Simulation summary

When Ru_i in amorphous Ge$_{2}$As$_{3}$Se$_{5}$ (charge +1, Fermi level at the gap centre, ⟨lowest-energy site⟩ averaged over the simulation cells) is calculated with HSE06 on r2SCAN geometries (remark: not checked against measurements; a learned potential made the glass; the guest binds to a flaw of the glass in some cells; the glass settled further in some cells), the solution energy (against a free Ru atom) is -5.31 eV.

We ran r2SCAN meta-GGA on the H$_\text{i}$–Vac$_\text{O}$ center in zirconium(IV) silicate (space group I4$_{1}$/amd, No. 141) (charge +1, Cs symmetry, local vibrational mode: the highest of 2, mainly a stretch of Si-H) (remark: the H fills the vacancy) and found that its share of the mode's kinetic energy (on the defect's H) is 0.98 and its angle of the motion from the c axis (for the defect's H) is 59 degrees.

When gaseous Pt(CH3O)F5 is calculated with ωB97M-V//ωB97X-D3(BJ) (remark: the singlet is spin-contaminated, so the true gap may be twice this; a species has a lower, rearranged form; strong spin-orbit coupling is left out), the energy of the singlet relative to the triplet is 2.7 kJ/mol.

We ran RPBE//r2SCAN+rVV10 on the reaction I(g) → I(surface) on initially bare Al(100), after adsorbing 0.8 I per nm² (1.27 nm² cell) (remark: r2SCAN+rVV10 missed its lab check) and found that its mean reaction energy (from zero up to this coverage) is -1.99 eV.

We ran PBEsol ΔSCF on r2SCAN+rVV10 geometries on a Si atom (in I2Si; bonded to 2 I, and to Ta of the surface) of reacted SiI4 (split into I2Si (on Ta) and 2 × I (on Ta)) on structurally distorted (100)-oriented cubic TaN with a bare surface (adsorbate coverage of 0.65 per nm²) (remark: not checked against measurements; the thin slab distorts; the surface is metastable, as it has a lower form; the slab is probably too thin, so it may be 0.4 eV off; other products may be lower) and found that its core-level Si 2p3/2 binding-energy shift (relative to Si bonded to 4 I in gaseous SiI4, after adding the adsorbate-free surface's work function) is -5.38 eV.

We ran r2SCAN+rVV10 + harmonic transition-state theory on rescaled r2SCAN geometries and vibrations on Cl hopping between interstitial positions in titanium(IV) carbide (space group Fm$\bar{3}$m, No. 225) (at the energy minimum Cl displaces one C atom and sits on its lattice site) (remark: not checked against measurements; the lowest interstitial has a host atom off its site, which may take a high barrier to reach; the small cell strains the saddle, raising its energy; a lower path may have been missed; most of the impurity would be trapped at vacancies, so a measured diffusivity would be lower) and found that its log10 of the diffusivity in m²/s (100 °C) is -89.7, its log10 of the diffusivity in m²/s (400 °C) is -52.6, its log10 of the diffusivity in m²/s (800 °C) is -35.4, its activation energy of diffusion (Arrhenius slope at 400 °C) is 6.16 eV and its log10 of the diffusion prefactor D0 in m²/s (400 °C) is -6.5.

When the Na$_\text{Ga}$ defect in GaAl$_{3}$P$_{4}$ (space group P$\bar{4}$3m, No. 215) (alloy with ordered site occupancies) is calculated with r2SCAN with HSE06 band edges (remark: not converged with the cell's size; may be too deep), the transition level above valence band (+1/0) is 0.24 eV and the transition level below conduction band (+1/0) is 2.07 eV.

We ran r2SCAN-D4/SMD//B3LYP-D4 with no outer waters and a literature proton hydration energy on the half-cell reaction [Ce(H$_{3}$SiO$_{4}$)(H$_{2}$O)$_{7}$]³⁺(aq) + e⁻ ⇌ [Ce(H$_{3}$SiO$_{4}$)(H$_{2}$O)$_{7}$]²⁺(aq) (ligand, in any protonation state: silicate) (remark: the same calculation in ωB97M-V/SMD missed its lab check; the method's mean absolute error on like measurements is 0.26 V; Ce's f orbital was held fixed, which can move it by several kJ/mol) and found that its standard reduction potential vs SHE is 1.09 V.

We ran r2SCAN+rVV10 on the reaction N2H4 → NHNH2* + H* (dissociative adsorption) on W(110)-(2×1)-O surface (0.5 ML, threefold hollow sites) (1.13 nm² simulation cell) (remark: this method missed its lab check on barriers) and found that its activation barrier (from the adsorbed state) is 0.66 eV, its transition-state energy (relative to the separated reactants) is -1.02 eV and its reverse barrier is 0.41 eV.

We ran r2SCAN meta-GGA on an O atom (bonded to 4 Ga; to 3 Ga without the defect; 2.94 Å from the defect) at an O vacancy with one H 2.9 Å away (charge -1; as H on metal; the missing O was bonded to 3 Ga; the metals nearest to the vacant site are Ga at 1.6 Å, Ga at 1.6 Å, Ga at 2.1 Å, Ga at 3.4 Å and Ga at 3.4 Å) in non-crystalline Ga-Zn oxide of metal composition Ga:Zn = 5:1 (remark: not checked against measurements; a learned potential made the glass; metals trap two of the electrons; without the cell's charged background, about 0.2 eV higher per unit of positive charge; with the core hole its sign may differ) and found that its initial-state O 1s binding-energy shift (relative to its element's mean in the defect-free film) is -0.29 eV and its initial-state O 1s binding-energy shift (relative to the same atom without the defect) is 0.29 eV.

We ran DFT (PBEsol) on the band of the C-C stretch of CH bonded to two C and Hf (mixed with the bend of CH bonded to two C and Hf; C-C stretch of CH3 bonded to C; the 3rd highest in wavenumber of 3 such; one mode per cell) at the reacting site after the step Si-H* + Hf(MeCp)2Me(OMe) → Si-Hf(MeCp)2(OMe)* + CH4 on Si(100)-(2×1)-H phase with all dimers doubly occupied as H–Si–Si–H (slab model with a cell area of 1.2 nm²) (remark: the product may have lower forms) and found that its harmonic wavenumber is 1244 cm-1.

When a substrate-free layer, 1.61 nm thick, parallel to the (10$\bar{1}$0) plane of tantalum disilicide (space group P6$_{2}$22, No. 180) (23-layer slab, Si-terminated on both sides, outermost Si–Si interlayer spacing 0.66 Å before relaxation, transport along [0001] at 300 K) is calculated with RPBE on rescaled r2SCAN geometries (remark: not checked against measurements), the ballistic conductance per width (Fermi level shifted by -0.2 eV) is 3.78 G₀/nm, the ballistic conductance per width (Fermi level shifted by -0.1 eV) is 4.61 G₀/nm, the ballistic conductance per width (Fermi level shifted by +0.1 eV) is 5.70 G₀/nm and the ballistic conductance per width (Fermi level shifted by +0.2 eV) is 5.05 G₀/nm.

We ran PBEsol + Landauer transport on Zn substituting for Ni at the (011) twin boundary in MnP-type NiSi (1.51 solute atoms per nm²) (remark: the same calculation in r2SCAN missed its lab check on pure metals' clean boundaries; may not be converged) and found that its specific resistance added to the clean boundary's is -0.070 fΩ m², its specific resistance is 1.71 fΩ m², its mean electron reflection probability is 49.3 % and its Landauer conductance per area is 0.2890 ×10¹⁵ S/m².

We ran ωB97M-V/SMD//B3LYP-D4 on the aqueous cleavage of the Si-O bond of Si(OH)2-O in the ring Si(OH)2O(SiH2O) (a cluster model of strained SiO2) by two HF (3 additional explicit water molecules, 1 M preassociated etchant, associative pathway) (remark: this method missed its lab check) and found that its electronic energy of the reactant complex relative to the separated reactants is -41.6 kJ/mol, its electronic energy of the first transition state relative to the separated reactants (Si-F forms and 4 H transfers) is -23.3 kJ/mol, its electronic energy of the intermediate relative to the separated reactants (adduct) is -75.1 kJ/mol, its electronic energy of the second transition state relative to the separated reactants (Si-O breaks and 3 H transfers) is -65.3 kJ/mol and its electronic energy of the product complex relative to the separated reactants is -159.5 kJ/mol.

When the Ga$_\text{Al}$–C$_\text{Al}$ center in alpha-aluminum(III) oxide (space group R$\bar{3}$c, No. 167) (charge +2, spin 1/2, about C1 symmetry, nucleus: Al with 5 O at 1.80 to 1.94 Å, 1.88 Å from the atom with the most spin) is calculated with HSE06 hybrid DFT (remark: the isotropic part lacks core polarization), the isotropic ²⁷Al hyperfine coupling a is -19.0 MHz and the axial ²⁷Al hyperfine coupling b (A∥ = a + 2b) is 1.07 MHz.

When a Zn atom (bonded to 4 O at 1.89 to 1.99 Å) in amorphous Ga-Zn oxide (Ga:Zn = 2:1) (defect-free, quenched sample 6) is calculated with HSE06 on r2SCAN geometries (remark: such values missed their lab check; a learned potential made the glass), the quadrupole coupling C_Q of ⁶⁷Zn is 17.6 MHz.